Calculated properties

## the reaction Ru(C2H5)Cp(CO)2* → Ru(C2H5)Cp(CO)* + CO* on Ru(0001) precovered with 10.1 O per nm², 1.59 nm² cell
rev-vdW-DF2 results
Ru-C distance in the transition state (breaking bond): 2.61 Å
magnitude of the transition state's imaginary frequency (rigid slab): 125 cm-1
net Bader charge on the adsorbate in the transition state: -0.16 e
zero-point correction to the forward barrier: -0.02 eV

## reaction Ru(tmm)(CO)3* → Ru(CO)3* + tmm* on Al-terminated RuAl(100) precovered with 16.1 H per nm², 1.61 nm² cell, tmm: trimethylenemethane
rev-vdW-DF2 results
remark: DFT didn't follow the whole path
Ru-C distance in the transition state (breaking bond): 2.17 Å
magnitude of the transition state's imaginary frequency (rigid slab): 66 cm-1
net Bader charge on the adsorbate in the transition state: -2.48 e
zero-point correction to the forward barrier: -0.11 eV

## reaction RuCl2(CO)3* → RuCl2(CO)2* + CO* on Ru/Si-terminated CsCl-type RuSi(110) precovered with 3.1 N(CH3)2 per nm², periodic surface cell of 0.97 square nanometres
rev-vdW-DF2 results
remark: the surface itself rearranges; the layer rearranges into a higher form than its reference, and a lower one may exist; further bonds break past the saddle
Ru-C distance in the transition state (breaking bond): 2.85 Å
net Bader charge on the adsorbate in the transition state: -1.31 e
zero-point correction to the forward barrier: 0.00 eV